Formula & System & Functional & Remark & Result \\
\hline
amorphous InGaZnO4 of low density (4.75 g/cm³) & O atom (bonded to 1 In and 2 Ga at 1.86 to 2.23 Å), defect-free, quenched sample 2 & HSE06 on r²SCAN geometries & such values missed their lab check; a learned potential made the glass & ¹⁷O NMR quadrupolar coupling parameter C_Q 4.29 MHz \\
amorphous indium gallium zinc oxide with an atomic ratio of In:Ga:Zn = 4:1:1 & O atom (bonded to 3 In and 1 Zn; 2.72 Å from the defect) at an O vacancy (charge +2; the missing O was bonded to 3 In and 1 Ga; nearest metals In at 2.2 Å, Ga at 2.2 Å, In at 2.4 Å, In at 2.7 Å and Zn at 3.0 Å) & HSE06 on r²SCAN geometries & such values missed their lab check; a learned potential made the glass; includes a lasting rearrangement of the glass & ¹⁷O NMR quadrupolar coupling parameter C_Q 3.06 MHz \\
amorphous indium gallium zinc oxide with an atomic ratio of In:Ga:Zn = 3:1:1 & O atom (bonded to 3 In; 3.54 Å from the defect) at an O vacancy (charge 0; the missing O was bonded to 3 In and 1 Ga; nearest metals Ga at 1.6 Å, In at 1.8 Å, In at 2.4 Å, In at 2.7 Å and In at 3.4 Å) & r2SCAN meta-GGA & such values missed their lab check; a learned potential made the glass & ¹⁷O NMR quadrupolar coupling parameter C_Q 4.52 MHz; η_Q 0.32 \\
amorphous In-Zn-O with In:Zn = 1:1 & O atom (bonded to 4 In at 2.12 to 2.57 Å), non-defective cell, melt-quench realization 2 & LAK on r²SCAN geometries & such values missed their lab check; a learned potential made the glass & ¹⁷O NMR quadrupolar coupling parameter C_Q 2.53 MHz \\
amorphous In-Ga-Zn oxide (In:Ga:Zn = 4:2:3) & O atom (bonded to 2 In, 1 Ga and 1 Zn; 2.83 Å from the defect) at an O vacancy (charge +2; the missing O was bonded to 4 In; nearest metals In at 2.3 Å, In at 2.3 Å, In at 2.6 Å, In at 2.6 Å and In at 3.3 Å) & HSE06 on r²SCAN geometries & such values missed their lab check; a learned potential made the glass; the sign means little, as η is near 1 & ¹⁷O NMR quadrupolar coupling parameter C_Q -3.16 MHz \\
amorphous Ga₂O₃ (a-Ga₂O₃) & O atom (bonded to 2 Ga; to 3 Ga without the defect; 1.43 Å from the defect) at interstitial H (charge -1; as a hydroxyl; nearest metals Ga at 2.5 Å, Ga at 2.6 Å, Ga at 2.6 Å, Ga at 2.7 Å and Ga at 3.0 Å) & LAK on r²SCAN geometries & such values missed their lab check; a learned potential made the glass; metals trap two of the electrons, and in HSE06 such forms are almost never as stable as charge +1 & ¹⁷O NMR quadrupolar coupling parameter C_Q -5.16 MHz \\
amorphous In-Ga-Zn oxide (In:Ga:Zn = 2:1:2) & O atom (bonded to 1 In, 1 Ga and 1 Zn at 1.82 to 2.13 Å), defect-free, quenched sample 2 & HSE06 on r²SCAN geometries & such values missed their lab check; a learned potential made the glass & ¹⁷O NMR quadrupolar coupling parameter C_Q 5.37 MHz \\
amorphous indium gallium zinc oxide with an atomic ratio of In:Ga:Zn = 2:1:1 & O atom (bonded to 2 In, 1 Ga and 1 Zn at 1.96 to 2.18 Å), non-defective cell, melt-quench realization 6 & HSE06 on r²SCAN geometries & such values missed their lab check; a learned potential made the glass & ¹⁷O NMR quadrupolar coupling parameter C_Q 1.63 MHz \\
amorphous In-Ga-O with In:Ga = 1:1 & O atom (bonded to 2 In and 2 Ga at 2.00 to 2.21 Å), non-defective cell, melt-quench realization 2 & LAK on r²SCAN geometries & such values missed their lab check; a learned potential made the glass; the sign means little, as η is near 1 & ¹⁷O NMR quadrupolar coupling parameter C_Q 2.36 MHz \\
amorphous indium gallium zinc oxide with an atomic ratio of In:Ga:Zn = 2:1:3 & O atom (bonded to 2 In and 2 Zn at 1.98 to 2.16 Å), non-defective cell, melt-quench realization 1 & HSE06 on r²SCAN geometries & such values missed their lab check; a learned potential made the glass & ¹⁷O NMR quadrupolar coupling parameter C_Q 1.79 MHz \\
amorphous Ga-Zn-O with Ga:Zn = 2:1 & O atom (bonded to 4 Ga; 3.69 Å from the defect) at an O vacancy (charge +2; the missing O was bonded to 3 Ga; nearest metals Ga at 2.0 Å, Ga at 2.2 Å, Ga at 2.4 Å, Zn at 3.1 Å and Ga at 3.1 Å) & r2SCAN meta-GGA & such values missed their lab check; a learned potential made the glass & ¹⁷O NMR quadrupolar coupling parameter C_Q 2.99 MHz; η_Q 0.12 \\
amorphous indium gallium zinc oxide with an atomic ratio of In:Ga:Zn = 3:1:2 & O atom (bonded to 2 In and 1 Zn; 2.80 Å from the defect) at an O vacancy holding two H (charge +2; as one H on metal and a hydroxyl; the missing O was bonded to 2 In and 1 Ga; nearest metals Ga at 1.8 Å, In at 2.2 Å, In at 2.4 Å, Ga at 3.4 Å and Zn at 3.5 Å) & HSE06 on r²SCAN geometries & such values missed their lab check; a learned potential made the glass & ¹⁷O NMR quadrupolar coupling parameter C_Q 5.43 MHz \\